Calculated properties

Compound & Symmetry & Case & measured & Functional & Remark & Result \\
\hline
Al4B2As3Sb3 & Cm & Bi substituting for Sb (site 2 of 3), 1 in 9 & - & r2SCAN & - & substitution energy 0.80 eV \\
Y3TaO7 (yttrium tantalum oxide) & Cmcm, orthorhombic & hafnium-for-yttrium substitution (Hf_{Y}) (8-fold site), 1 in 12 & - & r2SCAN & - & net spin moment of the cell 1 μB; largest spin moment on one atom 0.364 μB \\
Sr2TeBr2 & R-3m & neutral Te-on-Br antisite, 35-atom cell & - & r2SCAN+D3(BJ) & - & net spin moment of the cell 1 μB; largest spin moment on one atom 0.624 μB \\
TlFeBr4 & Pnna & (001) surface, 10.1 Å film & - & HISS & not the ground state & calculated band gap 3.44 eV \\
Ta2NbWS8 (tantalum niobium tungsten sulfide) & P3m1, trigonal & neutral sulfur vacancy (V_{S}) (site 8 of 8), 48-atom cell, from the pure elements & - & r2SCAN+SOC & doubtful: it includes the strain energy of another functional's geometry & formation energy 3.66 eV \\
Mg-Cu-Ga compound Mg2Cu3Ga & P63/mmc, hexagonal & tin-for-gallium substitution (Sn_{Ga}), 25% Sn & - & r2SCAN & - & lattice constant a 5.064 Å; lattice constant c 8.046 Å; mean distance from the doped site to its 6 nearest neighbours 2.619 Å; change in volume per atom 2.638 % \\
sodalite-type Ca4Al6O13 & - & tin-for-aluminum substitution (Sn_{Al}), 1 in 12 & - & HSE06 & - & lattice constant a 8.841 Å; mean distance from the doped site to its 4 nearest neighbours 2.057 Å; change in volume per atom 1.470 % \\
PtPdV6Si4 (platinum palladium vanadium silicide) & Pm, monoclinic & - & - & PET-OMat-S (machine-learned potential) & - & volume 13.6 Å³/atom \\
Mg-Au compound Mg5Au3 & P63/mcm, hexagonal & cadmium-for-magnesium substitution (Cd_{Mg}) (8-fold site), 1 in 20 & - & rev-vdW-DF2 & doubtful & density of states within about 0.4 eV of the Fermi level 0.328 states/eV per atom \\
Pt-Pd compound Pt2Pd & I4/mmm, tetragonal & (110)-oriented surface, 9.8 Å film & - & LDA & - & work function 5.83 eV \\
Ca-Rh-Sn compound Ca3RhSn3 & C2/m, monoclinic & (110)-oriented surface, 8.4 Å film & - & PET-OMat-S (machine-learned potential) & - & surface energy 0.74 J/m2 \\
ordered Sr0.5Ca1.5AuP & Cm, monoclinic & - & - & PBEsol & doubtful: it relaxed to a cell whose proportions differ from the given one's by over 8% & formation energy -0.82 eV/atom \\
Sc-Hf-Ir-Co compound ScHfIrCo & F-43m, cubic & neutral antisite iridium on the hafnium sublattice (Ir_{Hf}), 32-atom cell & - & PBEsol+DMFT & - & largest lasting moment of a d shell in the paramagnet 0.731 μB; largest instantaneous moment of a d shell 1.545 μB \\
LiTlCl4 (lithium thallium chloride) & C2/m, monoclinic & neutral lithium self-interstitial (Li_{i}), 36-atom cell, from the pure elements & - & r2SCAN+D3(BJ) & - & formation energy -2.61 eV \\
Sc6In2N (scandium indium nitride) & Fm-3m, cubic & neutral hydrogen in an interstitial position (H_{i}), 36-atom cell & - & PBEsol & - & density of states within about 0.4 eV of the Fermi level 0.884 states/eV per atom \\
zinc-blende BeSe & - & - & band gap 4.3 eV (adamantine, 300 K) & HSE03 & - & calculated band gap 3.32 eV \\
YScO3 (yttrium scandium oxide) & R3, rhombohedral & neutral oxygen vacancy (V_{O}) (site 1 of 2), 30-atom cell, from the pure elements & - & r2SCAN+D3(BJ)-ATM & - & formation energy 7.09 eV \\
Zr2Mo3Si4 (zirconium molybdenum silicide) & P21/c, monoclinic & neutral argon in an interstitial position (Ar_{i}), 36-atom cell & - & HSE06 & - & density of states within about 0.4 eV of the Fermi level 0.419 states/eV per atom \\
Sr2PtNiO6 & R-3 & Na substituting for Sr, 1 in 6 & - & PBEsol & - & lattice constant a 5.512 Å; lattice constant c 12.98 Å; mean distance from the doped site to its 9 nearest neighbours 2.628 Å; change in volume per atom -1.527 % \\
ordered In0.5Al0.5As0.5Sb0.5 & Pm, monoclinic & selenium-for-antimony substitution (Se_{Sb}) (next to 1 Al and 3 In), 1 in 6 & - & AM05 & doubtful: it includes the strain energy of another functional's geometry & substitution energy -0.50 eV \\
Ru-Ni-Ga compound RuNi2Ga3 & P4/mmm, tetragonal & (101)-oriented surface, 8.4 Å film & - & HSE06 & - & calculated band gap 0.00 eV \\
Pt-Cu compound Pt4Cu3 & I4/mmm, tetragonal & (100)-oriented surface, 6.8 Å film & - & TM & - & work function 4.86 eV \\
Sr2Cu2CoO2Se2 & I4/mmm & (100) surface, 5.8 Å film & - & PBEsol & - & density of states within about 0.2 eV of the Fermi level 0.368 states/eV per atom; spin polarisation near the Fermi level -48.45 %; largest spin moment on one atom 2.019 μB \\
HfVO4 (hafnium vanadium oxide) & C2/m, monoclinic & - & - & MACE-MPA-0 (machine-learned potential) & - & bulk modulus 136 GPa \\
Mn4AuC2As & P-6m2, hexagonal & rhenium-for-manganese substitution (Re_{Mn}) (site 1 of 2), 1 in 16 & - & HSE03 & - & density of states within about 0.4 eV of the Fermi level 0.362 states/eV per atom; spin polarisation near the Fermi level -8.90 %; net spin moment of the cell 45.3 μB; largest spin moment on one atom 3.338 μB \\
CuZn2GaTe4 (copper zinc gallium telluride) & I-42m, tetragonal & - & - & HSE06 & - & calculated widest gap near the Fermi level 1.732 eV; calculated gap between filled and empty levels 1.732 eV \\
monoclinic CoGeO3 & - & neutral antisite germanium on the cobalt sublattice (Ge_{Co}) (site 2 of 2), 40-atom cell & - & GAM & - & net spin moment of the cell 21 μB; largest spin moment on one atom 2.615 μB \\
ScRuGa & P-62m & - & - & r2SCAN & - & lattice constant a 7.129 Å; lattice constant c 3.313 Å \\
Zr-Ta-Hg compound Zr7TaHg8 & C2/m, monoclinic & far pair & - & r2SCAN+rVV10 & doubtful: it includes the strain energy of another functional's geometry & interaction energy of the pair (negative for attraction) -0.030 eV \\
Ag2GaGeTe4 & I-4, tetragonal & - & - & r2SCAN+SOC & - & density of states within about 0.4 eV of the Fermi level 0.312 states/eV per atom \\
Ag2V3S6Se & P-62m & - & - & LDA & doubtful: it includes the strain energy of another functional's geometry & formation energy -0.92 eV/atom \\
Zr6Al2P (zirconium aluminum phosphide) & P-62m, hexagonal & - & - & MACE-MPA-0 (machine-learned potential) & - & shear modulus (Hill average) 50.12 GPa; Young's modulus (Hill average) 129.7 GPa; elastic constant C11 175.8 GPa; elastic constant C12 71.02 GPa; elastic constant C13 84.06 GPa; elastic constant C33 123.7 GPa \\